Computed values

Crystal  Symmetry  System  Method  Remark  Principal ¹¹⁹Sn hyperfine value (smallest in size) [MHz]  Principal ¹¹⁹Sn hyperfine value (middle in size) [MHz]  Principal ¹¹⁹Sn hyperfine value (largest in size) [MHz]
rutile tin(IV) oxide  P42/mnm  N-N pair (N_{O}–N_{O}), charge +1, spin 1/2, about C1 symmetry, nucleus: Sn with 5 O at 2.03 to 2.08 Å and 1 N at 2.13 Å, 2.13 Å from the atom with the most spin  HSE06  this charge is never the stable one; the isotropic part lacks core polarization  321  324  349